First-principles data

Task: estimate the r2SCAN result for an O atom (bonded to 3 Ga; to 2 Ga and 1 Zn without the defect; 2.86 Å from the defect) at an O vacancy (charge 0; the missing O was bonded to 3 Ga; nearest metals Ga at 1.4 Å, Ga at 1.9 Å, Ga at 2.7 Å, Zn at 3.2 Å and Ga at 3.5 Å) in amorphous Ga-Zn oxide (Ga:Zn = 2:1) (remark: not checked against measurements; a learned potential made the glass; with the core hole its sign may differ).
Answer: O 1s binding energy shift without final-state effects, relative to the O average in the defect-free film -0.23 eV and defect-induced initial-state shift in the O 1s binding energy of the same atom -0.53 eV

Q: What does ωB97M(2)//PBE0-D3(BJ) give for gaseous IrCl3 (10 Pa in 100 Pa N2) (remark: not checked against measurements; an entropy counts only the lowest spin's states; a ground state's spin is unsure)?
A: The log10 of the equilibrium monomer fraction at 100 °C, per formula unit is -10.5, the log10 of the equilibrium monomer fraction at 200 °C, per formula unit is -6.7, the log10 of the equilibrium monomer fraction at 300 °C, per formula unit is -4.2 and the log10 of the equilibrium monomer fraction at 400 °C, per formula unit is -2.5.